Simulation summary

Crystal; Space group; Functional; Result
zirconium palladium telluride ZrPd6Te; P4/mmm; DFT (r2SCAN); "average net Bader charge per Zr atom 1.83 e; average net Bader charge per Pd atom -0.33 e; average net Bader charge per Te atom 0.16 e"
MgZnGa14; Cmmm; DFT (r2SCAN); "average net Bader charge per Mg atom 1.56 e; average net Bader charge per Zn atom 0.10 e; average net Bader charge per Ga atom -0.12 e"